Calculated properties

YSc<sub>2</sub>Pd<sub>4</sub>In in R-3m
functional: r²SCAN+rVV10
density of states within about 0.4 eV of the Fermi level: 0.559 states/eV per atom

NbPd14Ag in P4/mmm, Fe substituting for Pd (site 1 of 5), 1 in 28
functional: PBEsol
density of states within about 0.4 eV of the Fermi level: 1.023 states/eV per atom
spin polarisation near the Fermi level: -5.33 %
net spin moment of the cell: 4.652 μB
largest spin moment on one atom: 3.364 μB

RuIr<sub>3</sub> in P4/mmm, neutral Va<sub>Ir</sub> center (next to 12 Ir), calculated in a cell of 32 atoms
functional: PBEsol
density of states within about 0.4 eV of the Fermi level: 0.923 states/eV per atom

NbWMo<sub>6</sub> in P4/mmm, neutral Va<sub>W</sub> center, calculated in a cell of 32 atoms
functional: HSE06
density of states within about 0.4 eV of the Fermi level: 0.495 states/eV per atom

Sc2Rh3Sn2 in R3m, Si substituting for Sn (11-fold site), 1 in 8
functional: r2SCAN
density of states within about 0.4 eV of the Fermi level: 0.401 states/eV per atom

NiCu2Zn3 in P-3m1, neutral Zn vacancy (next to 5 Cu and 3 Ni), 36-atom cell
functional: r2SCAN
density of states within about 0.4 eV of the Fermi level: 0.358 states/eV per atom

LaAuIn in Pnma
functional: r2SCAN
density of states within about 0.4 eV of the Fermi level: 0.658 states/eV per atom

Ta<sub>3</sub>NbCo<sub>2</sub>Si<sub>4</sub> in C2
functional: r2SCAN
density of states within about 0.4 eV of the Fermi level: 0.554 states/eV per atom
shear modulus (Hill average): 144.8 GPa
Young's modulus (Hill average): 360.7 GPa
energy of mixing from Nb2CoSi2 and Ta2CoSi2 in the Immm structure: -0.830 meV/atom
Poisson's ratio (Hill average): 0.245
longitudinal speed of sound in a polycrystal: 6.434 km/s